Computed values

| Formula | Functional | Energy of segregation from the bulk [eV] | Electron Schottky barrier shift ΔφBn [eV] |
|---|---|---|---|
| gallium replacing silicon at site 4, surrounded by 6 Ti, 2 Ge and 2 Si, in an amorphous Ti0.62(Si,Ge)0.38 film contacting Si0.5Ge0.5 (sample 4) | HSE06 + spin-orbit coupling | -0.43 | -0.02 |